DFT results

With r²SCAN+rVV10, we obtain for inverse spinel MgFe2O4 [Imma, orthorhombic] a cohesive energy of 5.41 eV per atom. With r2SCAN, we obtain for C1 Ni1 O3 [R-3c, rhombohedral] a cohesive energy of 5.57 eV per atom. Calculations on yellow InCl with r²SCAN+rVV10 yield a cohesive energy of 2.99 eV per atom. Experiment gives InCl (P213) a cohesive energy of 2.95 eV per atom. With r2SCAN, we obtain for cubic SrF2 [Fm-3m, cubic] a cohesive energy of 5.41 eV per atom. In experiments on SrF2 (Fm-3m), the cohesive energy is 5.28 eV per atom (heats of formation). Calculations on BaLa2ZnO5 (barium lanthanum zinc oxide) [I4/mcm, tetragonal] with r2SCAN yield a cohesive energy of 5.91 eV per atom. Calculations on pyrite-type MnSe2 [Pa-3, cubic] with r²SCAN+rVV10 yield a cohesive energy of 3.59 eV per atom. Calculations on yttrium aluminum garnet (Y3Al5O12) with r2SCAN yield a cohesive energy of 6.80 eV per atom. With r²SCAN+rVV10, we obtain for rhombohedral Sb a cohesive energy of 2.80 eV per atom. In experiments on it, the cohesive energy is 62 kcal/mol (0 K). With r²SCAN+rVV10, we obtain for ScF3 [Pm-3m] a cohesive energy of 5.99 eV per atom. When ScF3 (Pm-3m) is measured, the cohesive energy is 5.86 eV per atom (heats of formation). With r2SCAN, we obtain for CoP2 [P21/c] a cohesive energy of 4.34 eV per atom. Calculations on Laves phase CsBi2 [Fd-3m] with r2SCAN yield a cohesive energy of 2.15 eV per atom. Calculations on hexagonal InGaO3 [P63/mmc] with r²SCAN+rVV10 yield a cohesive energy of 4.88 eV per atom. With r2SCAN, we obtain for LaIr2 [Fd-3m] a cohesive energy of 6.83 eV per atom. Calculations on L21 Ni2MnGa with r2SCAN yield a cohesive energy of 4.21 eV per atom. Calculations on antifluorite Be2B with r²SCAN+rVV10 yield a cohesive energy of 4.64 eV per atom. With r²SCAN+rVV10, we obtain for B2 TiOs [Pm-3m] a cohesive energy of 7.55 eV per atom. With r2SCAN, we obtain for CeRu4Sb12 (cerium ruthenium antimonide) [Im-3, cubic] a cohesive energy of 3.91 eV per atom. With RPA, we obtain for half-Heusler HfPdSn (with r2SCAN cell and atomic positions) a cohesive energy of 5.21 eV per atom. Calculations on RbCu2VS4 (rubidium copper vanadium sulfide) [Ama2, orthorhombic] with r2SCAN yield a cohesive energy of 4.11 eV per atom. Calculations on Tl2Te3 (thallium telluride) [Cc, monoclinic] with r²SCAN+rVV10 yield a cohesive energy of 2.62 eV per atom. With RPA, we obtain for orpiment (As2S3) (at the r2SCAN+rVV10 geometry) a cohesive energy of 2.96 eV per atom. In experiments on As2S3 (phase not stated), the cohesive energy is 3.32 eV per atom (heats of formation). With RPA, we obtain for NaI (sodium iodide) [Fm-3m, cubic] (at the r2SCAN+rVV10 geometry) a cohesive energy of 2.64 eV per atom. Experimentally, it has a cohesive energy of 120.8 kcal/mol (298 K). Calculations on intermetallic YGa2 [P6/mmm, hexagonal] with r²SCAN+rVV10 yield a cohesive energy of 4.26 eV per atom. Calculations on KPb2Cl5 (potassium lead chloride) [P2_1/c, monoclinic] with r²SCAN+rVV10 (remark: it relaxed far from the starting structure) yield a cohesive energy of 3.40 eV per atom. Calculations on hydrophilite (CaCl2) (at the r2SCAN+rVV10 geometry) with diffusion Monte Carlo yield a cohesive energy of 4.26 eV per atom. In experiments on it, the cohesive energy is 1217.4 kJ/mol (298.15 K, enthalpy of atomisation at 298 K). With RPA, we obtain for stibnite Sb2S3 (at the r2SCAN+rVV10 geometry) a cohesive energy of 3.04 eV per atom. When it is measured, the cohesive energy is 3.12 eV per atom (heats of formation). Calculations on CdIn2S4 (cadmium indium sulfide) [Fd-3m, cubic] with r2SCAN yield a cohesive energy of 3.34 eV per atom. With AFQMC, we obtain for zinc-blende GaAs (with r2SCAN cell and atomic positions) a cohesive energy of 3.40 eV per atom. Measurements on it find a cohesive energy of 3.26 eV per atom. With r²SCAN+rVV10, we obtain for intermetallic HfAu2 [I4/mmm, tetragonal] a cohesive energy of 5.38 eV per atom. Calculations on Rh [Fm-3m, cubic] with r²SCAN+rVV10 yield a cohesive energy of 5.82 eV per atom. Experiment gives it a cohesive energy of 556.5 kJ/mol, or 5.768 eV per atom (fcc, atomisation enthalpy at 298 K). Calculations on Mn5Si3-type Y5Si3 with r2SCAN yield a cohesive energy of 5.12 eV per atom. Calculations on intermetallic MgCu2 [Fd-3m, cubic] with r²SCAN+rVV10 yield a cohesive energy of 3.47 eV per atom.